| Compound | Space group | Case | Functional | Result |
|---|---|---|---|---|
| rhombohedral CuSr2SbBr2 | R3m | - | r²SCAN+rVV10 | theoretical Kane energy at the minimum direct band gap 7.84 eV |
| cubic Cs2PoI6 | Fm-3m | - | r²SCAN+rVV10 | theoretical Kane energy at the minimum direct band gap 3.49 eV; theoretical optical absorption edge minus bandgap 0.34 eV |
| rhombohedral strontium orthoborate | R-3c | - | r²SCAN+rVV10 | theoretical Kane energy at the minimum direct band gap 0.00 eV |
| rhombohedral SnSrN2 | R-3m | - | r2SCAN | theoretical Kane energy at the minimum direct band gap 2.74 eV; theoretical optical absorption edge minus bandgap 0.25 eV |
| triclinic In3PO4 | P1 | - | r2SCAN | theoretical Kane energy at the minimum direct band gap 3.74 eV |
| NaAg3O2 | Ibam | - | r2SCAN | theoretical Kane energy at the minimum direct band gap 0.00 eV |
| orthorhombic K2SiAs2 | Ibam | - | r2SCAN | theoretical Kane energy at the minimum direct band gap 0.33 eV; theoretical optical absorption edge minus bandgap 0.49 eV |
| anti-Ruddlesden–Popper Ba4As2O | I4/mmm | - | r2SCAN | theoretical Kane energy at the minimum direct band gap 2.31 eV |
| orthorhombic Mo3Se2S4 | Cmcm | - | r²SCAN+rVV10 | theoretical Kane energy at the minimum direct band gap 0.01 eV |
| rhombohedral SnCaN2 | R-3m | - | r2SCAN | theoretical Kane energy at the minimum direct band gap 3.14 eV; theoretical optical absorption edge minus bandgap 0.21 eV |
| hexagonal NbNaSe2 | P6_3/mmc | - | r²SCAN+rVV10 | theoretical Kane energy at the minimum direct band gap 2.47 eV; theoretical optical absorption edge minus bandgap 0.61 eV |
| orthorhombic HgSiSe3 | C222_1 | - | r²SCAN+rVV10 | theoretical Kane energy at the minimum direct band gap 3.06 eV; theoretical optical absorption edge minus bandgap 0.24 eV |
| orthorhombic silicon dibromide | Pnma | gap: HSE06, wavelength: 282, thickness: 500 | r2SCAN | theoretical Kane energy at the minimum direct band gap 1.47 eV |
| monoclinic Si2P4O3F2 | C2 | - | r²SCAN+rVV10 | theoretical Kane energy at the minimum direct band gap 2.41 eV |
| ThHf3O8 | P-42m | - | r2SCAN | theoretical Kane energy at the minimum direct band gap 0.03 eV |
| tetragonal SnMgLi2Te4 | I-42m | - | r²SCAN+rVV10 | theoretical Kane energy at the minimum direct band gap 2.31 eV; theoretical optical absorption edge minus bandgap 0.17 eV |
| orthorhombic CsAs | P2_12_12_1 | - | r²SCAN+rVV10 | theoretical Kane energy at the minimum direct band gap 0.00 eV; theoretical optical absorption edge minus bandgap 0.23 eV |
| BaSrNI | P2/m | - | r²SCAN+rVV10 | theoretical Kane energy at the minimum direct band gap 0.05 eV |
| rhombohedral TiGe2N4 | R-3 | - | r2SCAN | theoretical Kane energy at the minimum direct band gap 0.00 eV |
| titanite-type TiCaGeO5 | P2_1/c | - | r2SCAN | theoretical Kane energy at the minimum direct band gap 0.38 eV |
| NaGe2N3 | Imm2 | gap: HSE06, wavelength: 589, thickness: 500 | r2SCAN | theoretical Kane energy at the minimum direct band gap 1.25 eV |
| orthorhombic GaCuNa2P2 | Pmmn | - | r²SCAN+rVV10 | theoretical Kane energy at the minimum direct band gap 1.31 eV |
| monoclinic thorium tritelluride | P2_1/m | - | r²SCAN+rVV10 | theoretical Kane energy at the minimum direct band gap 0.00 eV |
| trigonal Na5S2Br | P3m1 | - | r²SCAN+rVV10 | theoretical Kane energy at the minimum direct band gap 1.13 eV |
| TlSbSe2 | R3m | gap: HSE06, wavelength: 589, thickness: 500 | r2SCAN | theoretical Kane energy at the minimum direct band gap 1.15 eV |
| orthorhombic Nb2CsHO5 | Pna2_1 | gap: HSE06, wavelength: 589, thickness: 500 | r2SCAN | theoretical Kane energy at the minimum direct band gap 0.00 eV |
| orthorhombic VMg2N3 | Cmc2_1 | - | r2SCAN | theoretical Kane energy at the minimum direct band gap 0.30 eV |
| cubic UMgBa2O6 | Fm-3m | - | r2SCAN | theoretical Kane energy at the minimum direct band gap 0.00 eV |
| monoclinic Cd2O2F2 | P2_1/c | - | r2SCAN | theoretical Kane energy at the minimum direct band gap 0.00 eV |
| trigonal Li3S2 | P-3m1 | gap: HSE06, wavelength: 350, thickness: 500 | r2SCAN | theoretical Kane energy at the minimum direct band gap 0.04 eV |
| tetragonal Au2PdCl4 | I4/m | - | r²SCAN+rVV10 | theoretical Kane energy at the minimum direct band gap 0.15 eV |
| monoclinic metaboric acid | P2_1 | gap: G0W0, wavelength: 157, thickness: 500 | r²SCAN+rVV10 | theoretical Kane energy at the minimum direct band gap 0.86 eV |